Simulation summary

| Crystal | Space group | Functional | Result |
|---|---|---|---|
| Al2InGa2P3As2 | Cm | PBE+D3(BJ) | calculated band gap 1.09 eV |
| GaBN2 | P3m1 | r²SCAN | lattice constant a 2.885 Å; lattice constant c 14.37 Å |